Within optB88-vdW//r2SCAN+rVV10, the reaction MoO2Cl2 → MoOCl2* + O* at a full inhibitor layer of N,N-dimethylaniline (bound by PhNMe2 → C8H10N* + ½ H2; 2.0 per nm²) on pristine Mo(110) (1.54 nm² cell) (remark: not checked against measurements; an unconfirmed saddle) is found to have a transition-state energy (relative to the separated reactants) of -2.20 eV, an activation barrier (from the adsorbed state) of 0.54 eV and a shift of the transition-state energy by the inhibitor (inhibited less uninhibited surface, each at its best site) of 2.43 eV.
The reaction O-[C3H9Si]* + Hf(OtBu)4 → O-Hf(OtBu)3* + [C3H9Si]OtBu (Hf(OtBu)4 = tetrakis(tert-butoxo)hafnium) at a full inhibitor layer of (dimethylamino)trimethylsilane (bound by SiMe3(NMe2) + H* → SiC3H9* + C2H7N; 2.8 per nm²) on a-SiO₂ with a surface OH coverage of 4.1 per nm² (1.45 nm² cell) was studied in HSE06-D3(BJ)//r2SCAN+rVV10 (remark: not checked against measurements; one patch of a glass that a learned potential made; the slab has a lower form), where its transition-state energy (relative to the separated reactants) equals 2.09 eV, its activation barrier (from the adsorbed state) equals 2.98 eV, its reaction energy (from the separated reactants to the adsorbed products) equals 1.80 eV and its reaction energy (from the separated reactants to the separated products) equals -0.19 eV.
Within PBE0-D3(BJ) on r2SCAN+rVV10 geometries, the reaction Si-C + HF → Si-F + H-C of one molecule with one Si-C bond in Si₄₀O₄₀N₁₈C₁₀H₁₄ model of amorphous SiOCN with 11 at.% hydrogen (at one 1.84 Å bond picked as typical, with the attacked Si bonded to 1 O and 3 C, and the leaving C to 2 H and 2 Si at angles of 105°, 109° and 114° to the bond) (remark: barely checked against measurements; the glass is a bond-switching model; probably about 0.2 eV too low, to judge by coupled cluster on molecules) is found to have a transition-state energy (relative to the free gas and the empty glass) of 1.77 eV and an activation barrier (from the molecule's lowest state beside the bond) of 1.12 eV.
Within HSE06-D3(BJ)//r2SCAN+rVV10, the reaction Hf(NMe2)4 → HfC8H24N4(H)* (in which the surface's O-H bond parts, with what it took from the surface in brackets; Hf(NMe2)4 = tetrakis(dimethylamido)hafnium) at a full inhibitor layer of ethanethiol (bound by EtSH + OH* → C2H5S* + H2O; 3.3 per nm²) on a-HfO₂ with a surface OH coverage of 6.7 per nm² (1.19 nm² cell) (remark: not checked against measurements; an unconfirmed saddle; one patch of a glass that a learned potential made) is found to have a transition-state energy (relative to the separated reactants) of -0.72 eV, an activation barrier (from the adsorbed state) of 0.22 eV and a shift of the transition-state energy by the inhibitor (inhibited less uninhibited surface, each at its best site) of 1.76 eV.
The reaction [C8H10N]* + Ru(EtCp)2 → EtCp* + [C8H10N]Ru(EtCp)* (Ru(EtCp)2 = bis(ethylcyclopentadienyl)ruthenium) at a full inhibitor layer of N,N-dimethylaniline (bound by PhNMe2 → C8H10N* + ½ H2; 2.2 per nm²) on pristine TiN(100) (1.78 nm² cell) was studied in optB88-vdW//r2SCAN+rVV10 (remark: not checked against measurements; from a constrained structure, not a true saddle), where its transition-state energy (relative to the separated reactants) equals 5.99 eV.
Within HSE06-D3(BJ)//r2SCAN+rVV10, the reaction [C6H5N]H* + Hf(NMe2)4 → [C6H5N]Hf(NMe2)3* + HNMe2 (Hf(NMe2)4 = tetrakis(dimethylamido)hafnium) at a full inhibitor layer of aniline (bound by aniline + OH* → C6H6N* + H2O; 3.6 per nm²) on wurtzite-type CoO(0001) surface with a bridging OH coverage of 5.7 nm⁻² (model of the native oxide of Co) (1.40 nm² cell) (remark: not checked against measurements) is found to have a transition-state energy (relative to the separated reactants) of 2.02 eV, an activation barrier (from the adsorbed state) of 2.89 eV, a reaction energy (from the separated reactants to the adsorbed products) of 1.91 eV and a reaction energy (from the separated reactants to the separated products) of 1.50 eV.
The reaction N-H* + MoCl5 → N-MoCl4* + HCl at a full inhibitor layer of acetic acid (bound by AcOH + NH2* → C2H3O2* + NH3; 4.3 per nm²) on non-crystalline Si₃N₄ with 4.3 surface NH₂ and 4.3 surface NH per square nanometer (1.16 nm² cell) was studied in rev-vdW-DF2//r2SCAN+rVV10 (remark: not checked against measurements; a higher saddle may lie on the way; from a constrained structure, not a true saddle; its edge-sharing tetrahedra may be unusually reactive; one patch of a glass that a learned potential made; the slab has a lower form), where its transition-state energy (relative to the separated reactants) equals -0.17 eV, its activation barrier (from the adsorbed state) equals 0.56 eV and its shift of the transition-state energy by the inhibitor (inhibited less uninhibited surface, each at its best site) equals 0.67 eV.
The reaction O-H* + GaMe3 → O-GaMe2* + CH4 (GaMe3 = trimethylgallium) at a full inhibitor layer of (dimethylamino)trimethylsilane (bound by SiMe3(NMe2) + H* → SiC3H9* + C2H7N; 2.7 per nm²), less one molecule per cell, on a-Al₂O₃ with a surface OH coverage of 7.2 per nm² (1.11 nm² cell) was studied in rev-vdW-DF2//r2SCAN+rVV10 (remark: not checked against measurements; one patch of a glass that a learned potential made; the slab has a lower form), where its transition-state energy (relative to the separated reactants) equals -0.68 eV, its activation barrier (from the adsorbed state) equals 0.38 eV, its shift of the transition-state energy by the inhibitor (inhibited less uninhibited surface, each at its best site) equals -0.01 eV, its reaction energy (from the separated reactants to the adsorbed products) equals -2.41 eV and its reaction energy (from the separated reactants to the separated products) equals -2.17 eV.
Within ωB97M-V//r2SCAN+rVV10, the reaction [C2H3O2]* + MoO2Cl2 → Cl* + [C2H3O2]MoO2Cl* at a full inhibitor layer of acetic acid (bound by AcOH + OH* → C2H3O2* + H2O; 4.5 per nm²), less one molecule per cell, on hydroxylated monoclinic ZrO2(-111), with 4.5 bridging OH per nm² (1.33 nm² cell) (remark: not checked against measurements; from a constrained structure, not a true saddle; the constraint may raise the top) is found to have a transition-state energy (relative to the separated reactants) of -0.29 eV and an activation barrier (from the adsorbed state) of 1.95 eV.
The reaction Si-CH3 + HBr → Si-Br + CH4 of one molecule with one Si-CH3 bond in organosilicate glass (SiCOH) with two methyl groups to three Si (modelled as Si27C18O45H54) (lowest found in a search over such bonds) was studied in rev-vdW-DF2 on r2SCAN+rVV10 geometries (remark: barely checked against measurements; the glass is a bond-switching model; probably about 0.2 eV too low, to judge by coupled cluster on molecules), where its transition-state energy (relative to the free gas and the empty glass) equals 1.21 eV.
Within PBE0-D3(BJ) on r2SCAN+rVV10 geometries, the reaction Si-H + NH3 → Si-NH2 + H2 of one molecule with one Si-H bond in hydrogenated amorphous silicon carbon nitride (SiCN:H) with 21 at.% H (model composition Si₄₆N₃₂C₂₆H₂₈) (at one 1.49 Å bond picked for a low product, with the attacked Si bonded to 1 H, 2 N and 1 C, and the leaving H to 1 Si) (remark: barely checked against measurements; the glass is a bond-switching model; this glass's gap and easiest reactions may be those of defects; probably about 0.2 eV too low, to judge by coupled cluster on molecules) is found to have a transition-state energy (relative to the free gas and the empty glass) of 0.90 eV and an activation barrier (from the molecule's lowest state beside the bond) of 1.33 eV.
Within rev-vdW-DF2//r2SCAN+rVV10, the reaction C4H9* + NH3 → C4H10 + NH2* at a full inhibitor layer of butanethiol (bound by BuSH → C4H9* + S* + ½ H2; 2.7 per nm²) on bare W(110) (1.48 nm² cell) (remark: r2SCAN+rVV10 missed its lab check on layers' densities and losses) is found to have a transition-state energy (relative to the separated reactants) of 0.65 eV, a reaction energy (from the separated reactants to the adsorbed products) of -1.17 eV, a reaction energy (from the separated reactants to the separated products) of -0.72 eV and a desorption energy of the gaseous product of 0.45 eV.